Al3GaN3As [Pm] by r²SCAN → distance from nitrogen to the closest atom in its first coordination shell 1.858 Å, longest N bond length in the first coordination shell 2.158 Å
ZnN6 (zinc nitride) [C2] by r²SCAN → distance from nitrogen to the closest atom in its first coordination shell 1.133 Å, longest N bond length in the first coordination shell 1.222 Å